Within r2SCAN+rVV10, a slab model of the orthorhombic Pca21 ZrO2 (001) surface (free-standing, 2 cation layers) ([001] polar axis, adsorbate-free, equilibrium in-plane lattice, areas and face polarity taken before relaxation) (remark: not checked against measurements; the film left that phase as it relaxed, and what it became depends on the search) is found to have an effective CN in cation plane 1, counted from the surface toward which the polarization points of 4.9 and an effective CN in cation plane 2, counted from the surface toward which the polarization points of 4.9.

a substrate-free ultrathin HfO2 film (polar orthorhombic Pmn21 parent phase, (110) orientation, 5 cation layers) (indices based on a 3.4 × 5.1 × 3.8 Å unit cell, -1.5% in-plane biaxial strain, no adsorbates) was studied in r2SCAN+rVV10 (remark: not checked against measurements), where its effective coordination number in cation layer 1 from the surface, averaged over both faces equals 5.7, its effective coordination number in cation layer 2 from the surface, averaged over both faces equals 6.7 and its effective coordination number in cation layer 3 from the surface, averaged over both faces equals 6.6.

Within r2SCAN+rVV10, a substrate-free Hf0.5Zr0.5O2 film 6 cation layers thick, cut parallel to the (100) plane of the non-polar Pbcn crystal (clean film at a biaxial strain of +1.5%, Hf planes alternating with Zr planes, indexed to a 4.9 × 5.7 × 5.2 Å bulk cell) (remark: not checked against measurements) is found to have an effective coordination number in cation layer 1 from the surface, averaged over both faces of 4.6, an effective coordination number in cation layer 2 from the surface, averaged over both faces of 5.9 and an effective coordination number in cation layer 3 from the surface, averaged over both faces of 5.9.